Crystal	System	Functional	Remark	Result
a-HfO2 (6.7 OH/nm²)	reaction Hf(NMe2)4 → HfC8H24N4(H)* (in which the surface's O-H bond parts, with what it took from the surface in brackets; Hf(NMe2)4 = tetrakis(dimethylamido)hafnium) at a full inhibitor layer of 1,2-ethanedithiol (bound by ethanedithiol + OH* → C2H5S2* + H2O; 3.3 per nm²), surface cell area 1.19 nm², p = 10 Pa	transition-state theory on r2SCAN+rVV10	not checked against measurements; one patch of a glass that a learned potential made; other bonds change too; the product can fall back, so it assumes a further step that takes 1 s; with estimated vibrations	log10(net TOF / s⁻¹) at 150 °C, without competing reactions -7.0; log10(net TOF / s⁻¹) at 250 °C, without competing reactions -9.7; log10(net TOF / s⁻¹) at 350 °C, without competing reactions -11.5
methylated amorphous SiO2 (a model of SiOCH), with 2.8 Si-CH3 and 1.4 OH per nm²	reaction [C2H3O2]* + Ru(C6H6)(chd) → [C2H3O2]Ru(C6H6)* + chd (Ru(C6H6)(chd) = (benzene)(1,3-cyclohexadiene)ruthenium) at a full inhibitor layer of acetic acid (bound by AcOH + OH* → C2H3O2* + H2O; 0.7 per nm²), 1.45 nm² cell, gas at 10 Pa	transition-state theory on HSE06-D3(BJ)//r2SCAN+rVV10	not checked against measurements; from a constrained structure, not a true saddle; one patch of a glass that a learned potential made; the products lie above the transition state; the separated products may be too high; the slab may have a lower form; with estimated vibrations	log10(net TOF / s⁻¹) at 150 °C, without competing reactions -34.3